DFT results

With r2SCAN meta-GGA, we obtain for the (110) surface of Mg4La2PtAg [Amm2] (7.8 Å film) an average nearest-neighbor distance of 2.763 Å, a film thickness t from the outermost nuclear positions of 7.358 Å and a separation of the closest pair of atoms of 2.584 Å. Calculations on the (110) surface of Co2P2O7 [C2/m] (5.0 Å film) with HSE06 hybrid DFT yield an E_vac − E_VBM of 7.78 eV. With DFT (PBEsol), we obtain for the (10-10) surface of Mg2Ga [P-62m] (t_film = 20.1 Å) a DOS within ~0.2 eV of E_F of 0.333 states/eV per atom. With DFT (PBEsol), we obtain for HfPt2O6 [P-31m] a Voigt–Reuss–Hill shear modulus of 94.36 GPa, a Hill-averaged Young's modulus of 248.3 GPa, a second-order elastic constant C11 of 398.1 GPa, a second-order elastic constant C12 of 201.9 GPa and a second-order elastic constant C13 of 186.1 GPa. Calculations on neutral antisite Ge on the Sn sublattice (GeSn) in SnSi3CGe3 [Pmm2] (32-atom supercell) with r2SCAN meta-GGA yield a mean outward NN displacement Δr around the defect of -0.135 Å and a largest host-atom relaxation distance of 0.136 Å. With PET-OMat-S (machine-learned potential), we obtain for CaMg2S3 [Immm] a lowest zone-center optical phonon frequency (negative if imaginary) of 132.2 cm⁻¹. With r2SCAN meta-GGA, we obtain for the (110) surface of Ca3Au4Ge2 [C2/m] (8.2 Å film) a calculated energy band gap of 0.00 eV. With DFT-LDA, we obtain for P incorporated on the Ti sublattice (PTi) in titania-II (substitution level 1/16) (remark: doubtful: it includes the strain energy of another functional's geometry) a substitution energy E_sub of 4.29 eV. With PET-OMAD-S (machine-learned potential), we obtain for Al incorporated on the Si sublattice (AlSi) (site 3 of 3) in Ca2PtPd3Si4 [C222] (substitution level 1/12) a substitution energy E_sub of 0.19 eV. Calculations on the (11-20) surface of RbAuTe [P6_3/mmc] (t_film = 4.7 Å) with HSE12s yield a calculated minimum direct band gap of 2.045 eV. Calculations on the (0 0 1) surface of Ba2TaN3 [C2/c] (t_film = 19.7 Å) with HSE12s yield an E_vac − E_VBM of 4.14 eV. Calculations on Ni2CuIn2 [P3m1] with DFT (PBEsol) yield a K_0 of 123 GPa. Calculations on ScAgZn2 [Fm-3m] with r²SCAN+SOC yield a DOS within ~0.4 eV of E_F of 0.354 states/eV per atom. Calculations on Cu2Te2O5Cl2 [P-4] with TPSSh (remark: not the ground state; doubtful) yield a calculated maximum bandgap in the neighbourhood of the Fermi energy of 1.970 eV. Calculations on Bi incorporated on the Ta sublattice (BiTa) in HfZrTaSe6 [P3m1] (substitution level 1/4) with rev-vdW-DF2 yield a DOS within ~0.4 eV of E_F of 0.218 states/eV per atom. Calculations on Bi substituting for Pd in kotulskite (PdTe) [P63/mmc] (6.25% Bi) with HSE06 hybrid DFT yield a DOS within ~0.4 eV of E_F of 0.436 states/eV per atom. With WC, we obtain for the (11-20) surface of LaYGeSe [R3m] (t_film = 8.4 Å) a DOS within ~0.2 eV of E_F of 0.562 states/eV per atom. With HSEsol, we obtain for the (1 1 0) surface of Ta2WMo3N4 [P4mm] (t_film = 8.5 Å) a calculated energy band gap of 0.00 eV. With mBEEF, we obtain for the (110) surface of GeSiC [I41md] (3.6 Å film) a WF of 4.88 eV. With DFT (PBEsol), we obtain for the (0 1 0) surface of CrMoAs2 [Pmc2_1] (t_film = 12.5 Å) a surface formation energy of 2.53 J/m^2. Calculations on W3GeSi5 [Fmm2] with r²SCAN+D3(BJ) yield a DOS within ~0.4 eV of E_F of 0.115 states/eV per atom. With HSE06 hybrid DFT, we obtain for CaCu2O3 [Pmmn] a DOS within ~0.4 eV of E_F of 0.214 states/eV per atom. With DFT-LDA, we obtain for HfTaV [P3m1] a calculated energy band gap of 0.00 eV. Calculations on the (0 0 1) surface of YCoAl2 [Cmcm] (t_film = 10.5 Å) with HSE06 hybrid DFT yield a calculated energy band gap of 0.00 eV. With r2SCAN meta-GGA, we obtain for neutral antisite Mn on the As sublattice (MnAs) in Sc3Zr3MnAs2 [P31m] (vs. pure elements, 27 atoms/cell) (remark: doubtful: it includes the strain energy of another functional's geometry) a formation energy E_f of 2.99 eV. With HSE06 hybrid DFT, we obtain for the (001) surface of PuB12 [Fm-3m] (11.1 Å film) a net magnetization of 0.43 μB per atom. With HSE06 hybrid DFT, we obtain for a (001)-oriented film of Pd2Au4In3 (~8 Å thick, indexed on the ordered crystal's axes) a DOS within ~0.2 eV of E_F of 0.283 states/eV per atom. With LAK, we obtain for neutral interstitial Os (Os_{i}) in NbOsSb [F-43m] (vs. pure elements, 24 atoms/cell) (remark: doubtful: it includes the strain energy of another functional's geometry) a formation energy E_f of 3.80 eV. With r2SCAN meta-GGA, we obtain for neutral interstitial Ag (Ag_{i}) in Y4Ag [I4/mmm] (in the silver-rich limit, using a cell of 25 atoms) a formation energy E_f of 0.35 eV. With DFT (PBEsol), we obtain for the (0 0 1) surface of bismuth tetroxide (BiO2) [C2/c] (t_film = 6.6 Å) a WF of 5.37 eV. Calculations on MgSc3Fe2 [P4/mmm] with DFT (PBEsol) yield an E_form of -0.12 eV/atom. Calculations on a neutral O vacancy (VO) (site 1 of 2) in Ca3TaO6 [R-3] (40-atom supercell) with DFT (PBEsol) yield a DOS within ~0.4 eV of E_F of 0.757 states/eV per atom.